Q: What does RPBE on rescaled PBEsol geometries give for the densely packed, square-faceted A step on the (111) facet of nickel disilicide (NiSi2) (fluorite phase, stoichiometric step one trilayer high, modelled on the unreconstructed (113) vicinal surface with 5.5 Å wide terraces capped by a full Si–Ni–Si trilayer, edge termination favoured by PBEsol at midpoint chemical potentials, minimum coordination 5 at Si) (remark: the same calculation in r2SCAN+rVV10 missed its lab check)?
A: The step formation energy per period is 494 meV and the step formation energy per length is 127.5 meV/Å.

Q: What does GGA-PBEsol give for the step along [011] on the (100) surface of Al (Fm-3m) (unreconstructed, one layer high, from the vicinal (11 -1 1) surface with terraces 15.6 Å wide) (remark: the same calculation in r2SCAN+rVV10 missed its lab check; not converged with the slab's thickness or the k-mesh)?
A: The step formation energy per period is 133 meV and the step formation energy per length is 46.9 meV/Å.

Q: What does RPBE on rescaled PBEsol geometries give for the densely packed, square-faceted A step on the (111) facet of cubic iridium (Ir) (Fm-3m) (one atomic layer in height, derived from (557) without reconstruction, steps separated by terraces of width 13.3 Å) (remark: the same calculation in r2SCAN+rVV10 missed its lab check)?
A: The step formation energy per period is 596 meV and the step formation energy per length is 216.8 meV/Å.

Task: estimate the LDA on rescaled PBEsol geometries result for the densely packed, square-faceted A step on the (111) facet of cobalt disilicide (CoSi2) (fluorite-type, no reconstruction, one-trilayer-high step from the (223) vicinal surface, 15.2 Å wide terraces with full Si-Co-Si termination, edge termination ranked third in stability by PBEsol at the midpoint of the chemical potential range, minimum coordination number 4 (on Co), Si-deficient by 1 atom per period with respect to the crystal and its terraces) (remark: the same calculation in r2SCAN+rVV10 missed its lab check).
Answer: step formation energy per period (chemical potentials midway between the pure elements' limits) 1645 meV, step formation energy per length (chemical potentials midway between the pure elements' limits) 440.1 meV/Å, step formation energy per period (Co-rich, at pure Co's chemical potential) 1183 meV and step formation energy per period (Si-rich, at pure Si's chemical potential) 2107 meV

Task: estimate the GGA-PBEsol result for the open step along [11-2] on the N-ended (111) surface of TiN (Fm-3m) (unreconstructed, one layer high, from the vicinal (153) surface with terraces 4.5 Å wide, second lowest-energy edge termination in PBEsol at midway chemical potentials, whose least coordinated atom is N with 2 neighbours, stoichiometric) (remark: the same calculation in r2SCAN+rVV10 missed its lab check; may include a rearrangement that the flat terrace's cell can't make; the unreconstructed terrace may be unstable against steps).
Answer: step formation energy per period 917 meV and step formation energy per length 177.8 meV/Å

Q: What does GGA-PBEsol give for the step edge parallel to [1-210] (vicinal tilt toward (10-10)) between (10-11) terraces of hexagonal elemental ruthenium (Ru) (P63/mmc) ((30-32) vicinal slab, no reconstruction, step height 1 layer, terrace width 13.4 Å, short first interlayer spacing on the terrace, second-lowest-energy step-edge termination (PBEsol), minimum coordination number 6 at Ru) (remark: the same calculation in r2SCAN+rVV10 missed its lab check; depends on the convention for the terraces' area, here their perpendicular projection)?
A: The step formation energy per period is 815 meV and the step formation energy per length is 303.5 meV/Å.

Q: What does RPBE on rescaled PBEsol geometries give for the [1-11]-oriented step edge on the (110) face of cubic molybdenum (Mo) (Im-3m) (one atomic layer in height, derived from (4 3 -1) without reconstruction, steps separated by terraces of width 8.9 Å) (remark: the same calculation in r2SCAN+rVV10 missed its lab check)?
A: The step formation energy per period is 384 meV and the step formation energy per length is 139.8 meV/Å.

Task: estimate the LDA on rescaled PBEsol geometries result for the [1-11]-oriented step edge on the (110) face of moly disilicide (MoSi2) (C11b structure, unreconstructed, one layer high, from the vicinal (2 1 -1) surface with terraces 5.9 Å wide, third lowest-energy edge termination in PBEsol at midway chemical potentials, whose least coordinated atom is Mo with 5 neighbours, with 1 fewer Si atom per period than the crystal and its terraces would have) (remark: the same calculation in r2SCAN+rVV10 missed its lab check).
Answer: step formation energy per period (chemical potentials midway between the pure elements' limits) 1747 meV, step formation energy per length (chemical potentials midway between the pure elements' limits) 388.3 meV/Å, step formation energy per period (Mo-rich, at pure Mo's chemical potential) 1311 meV and step formation energy per period (Si-rich, at pure Si's chemical potential) 2183 meV

Task: estimate the LDA on rescaled PBEsol geometries result for the loosely packed step along the [11-2] direction on the (111) facet of cubic copper (Cu) (Fm-3m) (one atomic layer in height, derived from (132) without reconstruction, steps separated by terraces of width 5.0 Å) (remark: the same calculation in r2SCAN+rVV10 missed its lab check).
Answer: step formation energy per period 671 meV and step formation energy per length 155.3 meV/Å

Q: What does GGA-PBEsol give for the [001]-oriented step edge on the (110) face of cubic ruthenium monoaluminide (RuAl) (Pm-3m) (unreconstructed single-layer step, vicinal (430) surface, terrace width 14.7 Å, most stable edge termination in PBEsol at mid-range chemical potentials, lowest-coordinated atom 8-fold Al, excess of 0.5 Al atoms per period relative to bulk plus terraces) (remark: the same calculation in r2SCAN+rVV10 missed its lab check; the unreconstructed terrace may be unstable against steps)?
A: The step formation energy per period (chemical potentials midway between the pure elements' limits) is -321 meV, the step formation energy per length (chemical potentials midway between the pure elements' limits) is -107.7 meV/Å, the step formation energy per period (Ru-rich, at pure Ru's chemical potential) is -14 meV and the step formation energy per period (Al-rich, at pure Al's chemical potential) is -628 meV.

Task: estimate the RPBE on rescaled PBEsol geometries result for the [1-11]-oriented step edge on the (110) face of cubic wolfram (W) (Im-3m) (one atomic layer in height, derived from (5 4 -1) without reconstruction, steps separated by terraces of width 11.6 Å) (remark: the same calculation in r2SCAN+rVV10 missed its lab check).
Answer: step formation energy per period 476 meV and step formation energy per length 171.8 meV/Å

Task: estimate the r2SCAN+rVV10 on rescaled PBEsol geometries result for the [010]-oriented step edge on the aluminum-terminated (100) face of cubic nickel monoaluminide (NiAl) (Pm-3m) (vicinal (301), terrace width = 8.6 Å, step height = 1 layer, unreconstructed, minimum-energy edge termination (PBEsol, midpoint μ), CN_min = 8 (Al), Al deficit vs bulk + terraces = 0.5 atoms/period) (remark: this method missed its lab check; not converged with the slab's thickness or the k-mesh).
Answer: step formation energy per period (chemical potentials midway between the pure elements' limits) 70 meV, step formation energy per length (chemical potentials midway between the pure elements' limits) 24.7 meV/Å, step formation energy per period (Ni-rich, at pure Ni's chemical potential) -274 meV and step formation energy per period (Al-rich, at pure Al's chemical potential) 415 meV